Calculated properties

With rVV10, we obtain for rhombohedral WV2S6 (R-3) a density of electronic states g(E) within roughly 0.2 eV on either side of the Fermi level of 0.666 states/eV per atom, a polycrystalline shear modulus in the Voigt-Reuss-Hill approximation of 31.15 GPa, a Young's modulus E in the Hill approximation of 77.39 GPa, an elastic constant C11 of 161.2 GPa, an elastic constant C12 of 26.42 GPa and an elastic constant C13 of 22.11 GPa.
With vdW-DF-cx, we obtain for orthorhombic AlB2N3 (Imm2) a calculated band-gap energy of 3.1 eV.
Calculations on trigonal ordered Sn0.125Ge0.75Si0.125 (P3m1) with DFT (LDA) yield a volume of 23 Å^3/atom.
Calculations on cubic Ti2MoNi (Fm-3m) with AM05 yield a density of electronic states g(E) within roughly 0.2 eV on either side of the Fermi level of 0.521 states/eV per atom and an average Fermi velocity of 3.490 10⁵ m/s.
With mBEEF, we obtain for hexagonal TaW2VP4 (P-6m2) a volume of 14 Å^3/atom.
Calculations on monoclinic SnGe2SeTeS (Cm) with DFT-PBEsol (remark: doubtful: the cell and its end members may not have kept one structure) yield an E_mix (ref. SnGe2SeTe2 and SnGe2SeS2, both P3m1) of 25.01 meV per atom.
Calculations on tetragonal HfNb2Ru3 (P4/mmm) with DFT-PBEsol (remark: doubtful: the cell is unstable against strain in DFT) yield an elastic constant C11 of 235.3 GPa, an elastic constant C12 of 263.3 GPa, an elastic constant C13 of 210.1 GPa, an elastic constant C33 of 306.4 GPa and an elastic constant C44 of 74.79 GPa.
With rev-vdW-DF2, we obtain for orthorhombic Ir3Zn (Pmmm) a density of electronic states g(E) within roughly 0.2 eV on either side of the Fermi level of 0.879 states/eV per atom and an average Fermi velocity of 3.626 10⁵ m/s.